DFT results

Formula & System & Functional & Remark & O 1s binding energy shift in the initial-state approximation, relative to the O mean in the pristine film [eV] & Defect-induced initial-state shift in the O 1s binding energy of the same atom [eV] \\
\hline
low-density a-InGaZnO$_{4}$ model with ρ = 5.24 g·cm⁻³ & O atom (bonded to 2 Ga and 1 Zn; 2.62 Å from the defect) at an O vacancy holding one H (charge -1; as H on metal; the missing O was bonded to 1 Ga and 2 Zn; nearest metals Zn at 1.6 Å, Ga at 1.7 Å, Zn at 2.1 Å, Zn at 2.8 Å and Zn at 3.7 Å) & r2SCAN meta-GGA & not checked against measurements; a learned potential made the glass; it may ionize in a larger cell; metals trap two of the electrons, and in HSE06 such forms are almost never as stable as charge +1; without the cell's charged background, about 0.2 eV higher per unit of positive charge; with the core hole its sign may differ & -0.16 & -0.49 \\